Simulation summary

PET-OMat-S (machine-learned potential) run on MgCdTe2 in R3m, neutral Mg-on-Cd antisite, 28-atom cell, from the pure elements finished: formation energy E_f = -0.8 eV
DFT-LDA run on Cs3RbBr2I2 in R-3m, No. 166, neutral vacant iodine site, 32-atom host supercell, chemical potentials taken from the elemental phases finished: formation energy E_f = 4.9 eV
PBE+D3(BJ) run on Ca2Mg4AsN3 in Cm, neutral Li interstitial, 50-atom cell, from the pure elements (remark: doubtful: it includes the strain energy of another functional's geometry) finished: formation energy E_f = 0.3 eV
PET-OMAD-S (machine-learned potential) run on BaCu3Ga4 in P4/mmm, No. 123, neutral vacant copper site (5-fold site), 32-atom host supercell, chemical potentials taken from the elemental phases finished: formation energy E_f = 0.2 eV
DFT (PBE) run on delafossite AgAlO2 in R-3m, No. 166, neutral vacant oxygen site, 28-atom host supercell, chemical potentials taken from the elemental phases finished: formation energy E_f = 4.4 eV
DFT (PBE) run on InGa2AlO6 in R3, No. 146, neutral indium-on-gallium antisite (site 2 of 2), 40-atom host supercell, chemical potentials taken from the elemental phases (remark: doubtful: it includes the strain energy of another functional's geometry) finished: formation energy E_f = 1.7 eV
SevenNet-l3i5 (machine-learned potential) run on SnGeSSe in R3m, neutral Sn vacancy, 28-atom cell, from the pure elements finished: formation energy E_f = 0.5 eV
DFT-LDA run on ordered InAs0.4Sb0.6 in Cm, No. 8, neutral vacant indium site (site 5 of 5), 30-atom host supercell, chemical potentials taken from the elemental phases (remark: doubtful: it includes the strain energy of another functional's geometry) finished: formation energy E_f = 2.9 eV
SevenNet-0 (machine-learned potential) run on ordered Cd0.25Zn0.75O in P3m1, No. 156, neutral zinc-on-cadmium antisite (site 2 of 2), 48-atom host supercell, chemical potentials taken from the elemental phases finished: formation energy E_f = -1.2 eV
PBE+D4 run on NaCuO2 in Cmcm, No. 63, neutral vacant oxygen site, 32-atom host supercell, chemical potentials taken from the elemental phases (remark: doubtful: it includes the strain energy of another functional's geometry) finished: formation energy E_f = 2.0 eV
SevenNet-l3i5 (machine-learned potential) run on alpha-BiB3O6 in C2, No. 5, neutral vacant oxygen site (site 2 of 3), 30-atom host supercell, chemical potentials taken from the elemental phases finished: formation energy E_f = 4.6 eV
DFT (PBEsol) run on Au5CoSn6 in P-3m1, No. 164, neutral cobalt interstitial, 36-atom host supercell, chemical potentials taken from the elemental phases finished: formation energy E_f = 0.1 eV
DFT (PBEsol) run on W3MoGeSi7 in I4mm, neutral Si vacancy (next to 1 Ge, 4 Si and 5 W), 24-atom cell, from the pure elements (remark: doubtful: it includes the strain energy of another functional's geometry) finished: formation energy E_f = 3.0 eV
DFT (PBE) run on VSi3C4 in P3m1, No. 156, neutral vacant silicon site (site 2 of 3), 32-atom host supercell, chemical potentials taken from the elemental phases finished: formation energy E_f = 5.8 eV
MACE-MPA-0 (machine-learned potential) run on Na3SbO3 in I-43m, neutral Na vacancy, 28-atom cell, from the pure elements finished: formation energy E_f = 2.3 eV
WC run on ScInO3 in P63/mmc, No. 194, neutral vacant oxygen site (3-fold site), 30-atom host supercell, chemical potentials taken from the elemental phases (remark: doubtful: it includes the strain energy of another functional's geometry) finished: formation energy E_f = 6.5 eV
RPBE run on CuInS2 in P63/mmc, No. 194, neutral indium interstitial, 32-atom host supercell, chemical potentials taken from the elemental phases (remark: doubtful) finished: formation energy E_f = 0.3 eV
PET-MAD-S 1.6 (machine-learned potential) run on LiPtF6 in R-3, No. 148, neutral fluorine interstitial, 32-atom host supercell, chemical potentials taken from the elemental phases finished: formation energy E_f = 1.5 eV
MACE-MPA-0 (machine-learned potential) run on ZrTiPt2Sn2 in R3m, No. 160, neutral platinum-on-titanium antisite, 24-atom host supercell, chemical potentials taken from the elemental phases finished: formation energy E_f = 2.1 eV
DFT (PBE) run on MgO in R-3m, neutral O interstitial, under -2.4% of biaxial strain in the (111) plane, 32-atom cell, Mg-rich finished: formation energy E_f = 8.4 eV
DFT (PBEsol) run on Ga2AlP3 in Imm2, No. 44, neutral hydrogen at an interstitial site, 30-atom host supercell, chemical potentials taken from the elemental phases finished: formation energy E_f = 1.8 eV
PET-OMAD-S+D3(BJ) (machine-learned potential) run on W2Mo2Se7Te in P3m1, No. 156, neutral vacant tungsten site (site 2 of 2), 36-atom host supercell, chemical potentials taken from the elemental phases finished: formation energy E_f = 4.4 eV
r2SCAN meta-GGA run on w-BN in P63mc, No. 186, neutral vacant boron site, B-rich environment, 48 atoms per supercell finished: formation energy E_f = 7.9 eV
revPBE run on Ga3Al3As5Sb in P1, No. 1, neutral vacant arsenic site (site 2 of 5), 24-atom host supercell, chemical potentials taken from the elemental phases (remark: doubtful: it includes the strain energy of another functional's geometry) finished: formation energy E_f = 3.1 eV
PET-OMat-S (machine-learned potential) run on InGaSe2 in R3m, neutral In interstitial, under -1.6% of biaxial strain in the (0001) plane (on the ordered crystal's own axes), 28-atom cell, from the pure elements (remark: doubtful: it includes the strain energy of another functional's geometry) finished: formation energy E_f = 2.1 eV
MACE-MPA-0 (machine-learned potential) run on Sr2ZrTiO6 in I4/m, No. 87, neutral vacant oxygen site (6-fold site), 30-atom host supercell, chemical potentials taken from the elemental phases finished: formation energy E_f = 5.7 eV
DFT (PBEsol) run on HfW2NbO8 in P2/m, No. 10, neutral vacant tungsten site, 24-atom host supercell, chemical potentials taken from the elemental phases finished: formation energy E_f = 0.7 eV
DFT (PBE) run on Hf2TiVO8 in P2/m, No. 10, neutral vacant oxygen site (next to 1 Hf and 2 V), 24-atom host supercell, chemical potentials taken from the elemental phases finished: formation energy E_f = 4.0 eV
DFT-LDA run on Sn2Si4C5Ge in P3m1, neutral Si vacancy (site 1 of 4), 36-atom cell, from the pure elements (remark: doubtful: it includes the strain energy of another functional's geometry) finished: formation energy E_f = -0.3 eV
rVV10 run on SnGe4SeTe4 in Cm, neutral Se-on-Ge antisite (site 3 of 4), 30-atom cell, from the pure elements (remark: doubtful) finished: formation energy E_f = 1.2 eV
PBE+D3(BJ) run on Sb2SeTe2 in P1, No. 1, neutral vacant selenium site (site 2 of 3), 30-atom host supercell, chemical potentials taken from the elemental phases finished: formation energy E_f = 1.6 eV
WC run on ordered In0.75Al0.25N in Pm, No. 6, neutral argon at an interstitial site, 32-atom host supercell, chemical potentials taken from the elemental phases (remark: doubtful: it includes the strain energy of another functional's geometry) finished: formation energy E_f = 5.7 eV